rhombohedral Mg2HfGeO6 (R3)
functional: WC
electron effective mass: 0.44 m₀

orthorhombic Cs2LiPO4 (Cmc2_1), Na_Li center, sublattice concentration 1/4
functional: AM05
remark: doubtful: it includes the strain energy of another functional's geometry
energy of substitution: 0.88 eV

trigonal TaW4Mo (P-3m1), (10-10) facet, 11.7 Å thin film
functional: MS0
remark: doubtful: it includes the strain energy of another functional's geometry
specific surface energy: 3.79 J/m²

LiLaSn2 (Cmcm), Lu substituting for La, 12.5% Lu
functional: hybrid DFT (HSE06)
mean density of states in a window of roughly ±0.4 eV centred on EF: 0.236 states/eV per atom

monoclinic FeSbSe (P2_1/c), (010) facet, 12.1 Å thin film
functional: DFT (r2SCAN)
ionization potential (IP): 4.76 eV

rhombohedral Ti2ZrMoC4 (R3m), (11-20) facet, 4.7 Å thin film
functional: DFT (r2SCAN)
mean density of states in a window of roughly ±0.2 eV centred on EF: 0.470 states/eV per atom

orthorhombic BaMg5Pt2 (Immm), (010) facet, 4.1 Å thin film
functional: r²SCAN+SOC
E_vac − EF: 3.09 eV

tetragonal SrCo2Sb2 (I4/mmm), (101) facet, 4.0 Å thin film
functional: DFT (r2SCAN)
average nearest-neighbor distance ⟨dNN⟩: 2.585 Å
height difference between the highest and lowest nuclei in the film: 3.511 Å
shortest interatomic distance: 2.476 Å

hexagonal Sc2Ni3Si (P6_3/mmc), neutral Vac_Sc center, 36-atom supercell
functional: hybrid DFT (HSE06)
mean density of states in a window of roughly ±0.4 eV centred on EF: 0.396 states/eV per atom

tetragonal HfZrMoZn (P4mm), Ti_Zr center, sublattice concentration 1/8
functional: DFT (r2SCAN)
energy of substitution: 0.07 eV

tetragonal La4Sn2O (I4/mmm), (100) facet, 4.8 Å thin film
functional: r²SCAN+D3(BJ)-ATM
specific surface energy: 0.90 J/m²

monoclinic In2Ga3P3Sb2 (Cm)
functional: r²SCAN+D3(BJ)
calculated occupied-unoccupied gap: 0.000 eV

rhombohedral AgInSe2 (R-3m), Zn_Ag center, sublattice concentration 1/7
functional: DFT (r2SCAN)
mean density of states in a window of roughly ±0.4 eV centred on EF: 0.171 states/eV per atom

Ta2VO6 (P42/mnm), Nb substituting for Ta, 1 in 8
functional: DFT (r2SCAN)
remark: not the ground state
calculated largest gap near EF: 0.216 eV
calculated occupied-unoccupied gap: 0.216 eV

cubic NaBaHgBi (F-43m), neutral Na_Hg center, 32-atom supercell
functional: AM05
remark: doubtful
net magnetic moment of the simulation cell (spin only): 0.001 μ_B
maximum site-projected spin moment: 0.000 μ_B

monoclinic TiMo2S6 (Cm), nanosheet, 1-layer slab
functional: HISS
ionization potential (IP): 6.77 eV

Sc3VRu4 (P4/mmm), (110) surface, 6.6 Å film
functional: DFT (r2SCAN)
E_vac − EF: 4.29 eV

orthorhombic Cr3PtAu4 (Cmmm)
functional: DFT (r2SCAN)
remark: not the ground state
magnetic moment: 1.60 μB per atom

hexagonal Ba2CuZn (P6_3/mmc), (10-10) facet, 11.6 Å thin film
functional: HISS
remark: doubtful: it includes the strain energy of another functional's geometry
specific surface energy: 0.54 J/m²

L12 FePd3 (Pm-3m), Cd_Fe center, sublattice concentration 1/8
functional: OFR2
mean density of states in a window of roughly ±0.4 eV centred on EF: 0.875 states/eV per atom
near-EF spin polarization: -36.33 %
net magnetic moment of the simulation cell (spin only): 29.43 μ_B
maximum site-projected spin moment: 3.311 μ_B

rhombohedral Cd3Zn2S2Se3 (R3m), (11-20) facet, 8.2 Å thin film
functional: DFT (PBEsol)
ionization potential (IP): 5.83 eV

Tl2SnF2BrCl3 (C2)
functional: rev-vdW-DF2
formation enthalpy: -1.52 eV/atom

cubic RbCaH3 (Pm-3m), Sr_Ca center, sublattice concentration 1/8
functional: DSH
calculated largest gap near EF: 6.066 eV
calculated occupied-unoccupied gap: 6.066 eV

CaYNi4Si4 (Cmmm), Au substituting for Ni, 1 in 12
functional: r²SCAN+rVV10
energy of substitution: 0.72 eV

tetragonal Li2TlI2Cl (I-42m)
functional: DFT-LDA
electron effective mass: 0.38 m₀

SrBPO5 (P3121), neutral H interstitial, 24-atom cell
functional: hybrid DFT (HSE06)
calculated largest gap near EF: 4.296 eV
calculated occupied-unoccupied gap: 4.296 eV
net magnetic moment of the simulation cell (spin only): 1 μ_B

Nb4N5 (I4/m), P substituting for N (5-fold site), 1 in 20
functional: r²SCAN+D3(BJ)
energy of substitution: 3.09 eV

rhombohedral In3Se (R-3m), (11-20) facet, 7.8 Å thin film
functional: vdW-DF3-opt1
remark: doubtful
mean density of states in a window of roughly ±0.2 eV centred on EF: 0.363 states/eV per atom

BiNbO4 (P-1), In substituting for Bi (7-fold site), 1 in 4
functional: r²SCAN+rVV10
energy of substitution: -0.80 eV

Fe8S4Te3Se (I4mm)
functional: r²SCAN+D3(BJ)
mass density: 5.898 g/cm³
average nearest-neighbor distance ⟨dNN⟩: 2.200 Å
unit cell dimension a: 7.318 Å
cell length c: 10.90 Å
mean Se–neighbor distance (4 nearest neighbors): 2.290 Å
mean Te–neighbor distance (4 nearest neighbors): 2.458 Å

monoclinic MgTi5Ni6 (C2/m), neutral Mg_Ti center (site 3 of 3), vs. pure elements, 24 atoms/cell
functional: DFT (r2SCAN)
formation enthalpy: -0.12 eV

rhombohedral AgCl (R3m), (11-20) facet, 6.3 Å thin film
functional: HISS
calculated direct gap Eg,dir: 3.831 eV
experimental value: bulk AgCl (Fm-3m): smallest direct gap = 5.15 eV